Compound & Space group & Case & Theory & Remark & Total carbon spin population [electrons] & Total fluorine spin population [electrons] & Total silicon spin population [electrons] \\
\hline
4H-SiC & P63mc & interstitial F next to interstitial F, 4H polytype, charge -1, spin 1/2, about Cs symmetry & PBEsol on HSE06 geometries & this charge is never the stable one & 0.80 & 0.10 & 0.11 \\